Hf-terminated SrHfO3(101)–V(110) interface | r2SCAN+rVV10 with HSE06 band edges | φBn 1.66 eV
film of Pt2B(10-10) on Ca2V2O7(001) | r2SCAN+rVV10 with HSE06 band edges (remark: this method failed a lab check: a barrier's change between two metals on one substrate) | φBn 0.74 eV | φBp 3.77 eV